Computed values

AlGaBP₃ (space group P3m1) | r2SCAN+D3(BJ) | calculated widest gap near the Fermi level: 1.235 eV | calculated gap between filled and empty levels: 1.235 eV
FeCsS₂O₈ (space group P3̄), neutral missing O atom (2-fold site), periodic cell with 36 atoms | optPBE-vdW (remark: not the ground state) | calculated widest gap near the Fermi level: 0.684 eV | calculated gap between filled and empty levels: 0.684 eV